Simulation summary

- β-Ga2O3 (space group C2/m), S on O's site, threefold (two octahedral Ga neighbors) O site, charge +2, S relaxed off the site, no free-carrier scattering, averaged over directions: PBEsol (partly with r²SCAN force constants) + T-matrix and Boltzmann transport (remark: the same calculation in r2SCAN missed its lab check on dopants that give free carriers; the defect's scattering is probably a little low) lattice thermal conductivity at 300 K (1e17 defects/cm³) 17.0 W/(m K), lattice thermal conductivity at 300 K (1e18 defects/cm³) 16.9 W/(m K), lattice thermal conductivity at 300 K (1e19 defects/cm³) 16.4 W/(m K), lattice thermal conductivity at 300 K (1e20 defects/cm³) 13.4 W/(m K), lattice thermal conductivity at 300 K (1e21 defects/cm³) 7.20 W/(m K)
- Si vacancy with added H near the interface of SiO2 on 4H-SiC(11-20), site 2.3 Å into 4H-SiC from slab interface 1: HSE06 (remark: one site in one model; the passivant doesn't stay bonded at the defect; the defect moves or rebonds away from this site; its rebonding leaves an atom further out short of a bond; its depth differs with its charge) net spin moment (charge state +1) 0.00 μB, length of the H atom's shortest bond, to O (charge state +1) 0.970 Å, intrinsic atomic orbital (IAO) charge of the H atom (charge state +1) 0.39 e
- H2 adsorbed on Al-terminated RuAl(100) precovered with 3.7 N(CH3)2 per nm², 1.07 nm² cell: rev-vdW-DF2 (remark: this method missed its lab check on clean surfaces; the layer rearranges into a lower form than its reference) adsorption energy (negative if bound) -0.06 eV, change in adsorption energy from the clean surface (positive if weaker) -0.01 eV
- layered hexagonal phase of AlN containing magnesium at 16.7% and zirconium at 16.7% of the cation sites, constrained to stay flat, in-plane cell vectors of the wurtzite phase's (0001) plane scaled by -2% biaxial strain, one special quasi-random Al$_{32}$Mg$_{8}$Zr$_{8}$N$_{48}$ cell: r2SCAN (remark: not checked against measurements) lattice constant a 3.182 Å, lattice constant c 4.694 Å
- CHCCCHCO on Rh(100): r²SCAN+rVV10//rev-vdW-DF2 (remark: the same calculation in rev-vdW-DF2 missed its lab check) formation energy (against CH4(g), H2O(g) and H2(g)) 5.75 eV
- amorphous 3:2:1 indium-gallium-zinc oxide, In atom (bonded to 6 O; 3.59 Å from the defect) at an O vacancy holding one H (charge +1; as H on metal; the missing O was bonded to 2 In and 1 Ga; nearest metals Ga at 1.8 Å, In at 2.2 Å, In at 2.3 Å, In at 3.6 Å and Ga at 3.7 Å): r2SCAN (remark: not checked against measurements; a learned potential made the glass; without the cell's charged background, about 0.2 eV higher per unit of positive charge; with the core hole its sign may differ) initial-state In 1s binding-energy shift (relative to its element's mean in the defect-free film) 0.04 eV, initial-state In 1s binding-energy shift (relative to the same atom without the defect) 0.13 eV
- F_O defect in a-Ga-Zn-O (Ga/Zn = 1/5), at an O position whose bonds measured 1.82 and 1.84 Å to Ga and 1.98 Å to Zn before the defect was introduced: HSE06 (remark: a learned potential made the glass; not checked against measurements; one site in one model) Fermi level, counted upwards from the conduction band minimum, at which the ion takes two electrons and parts into a neutral O vacancy and a distant ion (charge +1) 0.34 eV
- P-3m1 hexagonal La$_{2}$O$_{3}$ (0001) film, free-standing, 6 cation layers, indexed on a 3.9 × 3.9 × 6.1 Å cell, 2×2 cell, bare, doped with 1 Hf for La and 1 N for O per 53 Å² cell, dopants in the second cation layer: r²SCAN+rVV10 (remark: this method missed its lab check) segregation energy from the film's middle (negative if favorable) -0.303 eV per Hf
- the gas-phase protolysis WH3Cl2 + H2 → WH4Cl + HCl: PBE0-D3(BJ)//ωB97X-D3(BJ) (remark: the same calculation in ωB97M-V missed its lab check on transition metals' reaction enthalpies; strong spin-orbit coupling is left out) reaction enthalpy at 298 K 139.9 kJ/mol
- As substituting for Si near the interface of SiO$_{2}$ on Si$_{3}$N$_{4}$, 1.1 Å into the amorphous SiO2 from interface 2, at a site bonded to 1 N + 3 O, Fermi level at the VBM of amorphous Si3N4, against grey As and Si: HSE06 (remark: one site in one model; not checked against measurements) formation energy (charge +1) 4.53 eV, formation energy (charge 0) 5.47 eV, formation energy (charge -1) 6.63 eV
- bare (010) surface of NiSi (space group Pnma, b < a and b < c), Cl atom (bonded to Ta, and to Ni of the surface; Cl-Ta 2.39 Å, Cl-surface Ni 2.26 Å) of intact adsorbed TaCl5, surface coverage 0.89 nm⁻²: PBEsol ΔSCF on r²SCAN+rVV10 geometries (remark: not checked against measurements; the thin slab distorts; the surface is metastable, as it has a lower form; at best metastable, as a reacted form is lower) core-level Cl 2p3/2 binding-energy shift (relative to Cl bonded to Ta in gaseous TaCl5, a mean over 5 such atoms, after adding the adsorbate-free surface's work function) -2.07 eV
- GaAl$_{3}$P$_{4}$ (space group P$\bar{4}$3m), $\mathrm{Sr_{Ga}}$, ordered alloy: r2SCAN (remark: the spin is unsure) unpaired electrons (charge +1) 2, unpaired electrons (charge 0) 1, unpaired electrons (charge -1) 0.0, local moment on the Sr atom (charge +1, in its PAW sphere) 0.11 μB, local moment on the Sr atom (charge 0, in its PAW sphere) 0.05 μB